Computed values

According to r²SCAN+rVV10, Ga4GeSb2Se (100) (I-4, no. 82) has a specific surface energy of 0.78 J/m². At the r²SCAN level, LaPdO3 (210) (Pnma, no. 62) shows a specific surface energy of 1.09 J/m². According to r²SCAN, the (010) surface of NaYIrO4 (Pnma) has a specific surface energy of 1.28 J/m². At the r²SCAN level, the (011) surface of CoNiSi2 (P21/m) (no spin) shows a specific surface energy of 1.91 J/m². At the r²SCAN level, RbW2O6 (20-25) (R3m, no. 160) (remark: perhaps lowered by a distortion) shows a specific surface energy of 0.66 J/m². According to r²SCAN, zircon-type NdCrO4 (100) has a specific surface energy of 0.56 J/m². According to r²SCAN+rVV10, Nd5AgSe8 (211) (I-4, no. 82) has a specific surface energy of 0.76 J/m². At the r²SCAN level, the (111) surface of CeRu2B2 (Fddd) shows a specific surface energy of 1.75 J/m². At the r²SCAN+rVV10 level, the (211) surface of Pb3Si (P-4m2) (remark: perhaps lowered by a distortion) shows a specific surface energy of 0.38 J/m². At the r²SCAN level, Ag2HgSiSe3S (011) (P1, no. 1) shows a specific surface energy of 0.26 J/m². According to r²SCAN, Ca4CdO5 (310) (I4/m, no. 87) has a specific surface energy of 0.78 J/m². At the r²SCAN level, Au2CdSn (111) (P21/m, no. 11) shows a specific surface energy of 0.60 J/m².